Within r2SCAN, a free-standing 1.42 nm thick (001) film of Os2Al3 (I4/mmm) (10 atomic layers, both faces Al-terminated and cut 1.26 Å above the next Os layer, 300 K, current along [010], by projection on atomic spheres) is found to have a layer-resolved ballistic conductance fraction (layer 1 from the top, Al plane) of 1.7 %, a layer-resolved ballistic conductance fraction (layer 2 from the top, Os plane) of 26.0 %, a layer-resolved ballistic conductance fraction (layer 3 from the top, Al plane) of 0.8 %, a layer-resolved ballistic conductance fraction (layer 4 from the top, Os plane) of 19.9 % and a layer-resolved ballistic conductance fraction (layer 5 from the top, Al plane) of 1.6 %.